Simulation summary

Calculations on Ni2PdF6 (space group P42/mnm) with HSE06 yield a magnetization M of 0.00 Bohr magnetons per atom.
With r2SCAN, we obtain for LaFeGe (space group P-6m2) a magnetization M of 0.00 Bohr magnetons per atom.
Calculations on Hf2GeO6 (space group P-31c) with r2SCAN yield a magnetization M of 0.00 Bohr magnetons per atom.
Calculations on Ni3Ga2Sb4 (space group C2/m) with r2SCAN+rVV10 yield a magnetization M of 0.00 Bohr magnetons per atom.
Calculations on CoMnFeCrN4 (space group P3m1) with r2SCAN (remark: the magnetic order is undecided) yield a magnetization M of 0.00 Bohr magnetons per atom.
Calculations on MnCoGe4 (space group I4/m) with r2SCAN yield a magnetization M of 0.15 Bohr magnetons per atom.
With r2SCAN+rVV10, we obtain for SnSiO4 (space group Pbcn) a magnetization M of 0.00 Bohr magnetons per atom.
Calculations on CoPd2ZrO6 (space group P2/m) with r2SCAN+U (remark: the magnetic order is undecided) yield a magnetization M of 0.30 Bohr magnetons per atom.
With r2SCAN+rVV10, we obtain for MgSb4Te4 (space group P-3m1) a magnetization M of 0.00 Bohr magnetons per atom.
With r2SCAN+rVV10, we obtain for PdHg2Sn (space group Cmce) a magnetization M of 0.00 Bohr magnetons per atom.
Calculations on CsRb2TlAt4 (space group R-3m) with r2SCAN+rVV10 yield a magnetization M of 0.00 Bohr magnetons per atom.
With r2SCAN+U, we obtain for Ga3TiO6 (space group R-3m) (remark: the magnetic order is undecided) a magnetization M of 0.03 Bohr magnetons per atom.
Calculations on Sr3O(OH)4 (space group P-3m1) with r2SCAN+rVV10 yield a magnetization M of 0.00 Bohr magnetons per atom.
With r2SCAN+rVV10, we obtain for Be4SnS4 (space group Pm) a magnetization M of 0.00 Bohr magnetons per atom.
Calculations on Sc8Zr3S13 (space group P-1) with r2SCAN+rVV10 yield a magnetization M of 0.00 Bohr magnetons per atom.
With r2SCAN+rVV10, we obtain for Cr4Pd (space group I4/m) a magnetization M of 0.00 Bohr magnetons per atom.
With r2SCAN, we obtain for AlRhZrO5 (space group Pbam) a magnetization M of 0.00 Bohr magnetons per atom.
Calculations on Y2FeS4 (space group P-1) with r2SCAN+rVV10 yield a magnetization M of 0.00 Bohr magnetons per atom.
With r2SCAN, we obtain for ZnMo2O5 (space group Immm) a magnetization M of 0.00 Bohr magnetons per atom.
Calculations on CsNa3TiS4 (space group P-43m) with HSEsol yield a magnetization M of 0.00 Bohr magnetons per atom.
With r2SCAN, we obtain for rhombohedral perovskite CsGeI3 a magnetization M of 0.00 Bohr magnetons per atom.
Calculations on TaNb2Se5 (space group P21/c) with r2SCAN+rVV10 (remark: the magnetic order is undecided) yield a magnetization M of 0.00 Bohr magnetons per atom.
With r2SCAN+rVV10, we obtain for Ni3CdZn4 (space group I-42m) a magnetization M of 0.00 Bohr magnetons per atom.
With r2SCAN, we obtain for Al2SiO5 (space group Pnnm) a magnetization M of 0.00 Bohr magnetons per atom.
Calculations on Y2Pt2Te5 (space group R-3) with r2SCAN+rVV10 yield a magnetization M of 0.00 Bohr magnetons per atom.
Calculations on zinc-blende BeTe with r2SCAN+rVV10 yield a magnetization M of 0.00 Bohr magnetons per atom.
With r2SCAN+rVV10, we obtain for Sc2Si2N4Se (space group R-3) a magnetization M of 0.00 Bohr magnetons per atom.
Calculations on YCuMgO3 (space group P21/c) with r2SCAN yield a magnetization M of 0.00 Bohr magnetons per atom.
With r2SCAN, we obtain for Hf3Co4Ru2Sn3 (space group I4/mmm) a magnetization M of 0.33 Bohr magnetons per atom.
Calculations on CaAg2WS4 (space group Imma) with r2SCAN yield a magnetization M of 0.00 Bohr magnetons per atom.
Calculations on LaCo2AlO5 (space group P63/mmc) with r2SCAN+U yield a magnetization M of 0.00 Bohr magnetons per atom.
With r2SCAN, we obtain for SrPrMn2As2N (space group I4mm) (remark: 4f moments left out) a magnetization M of 0.00 Bohr magnetons per atom.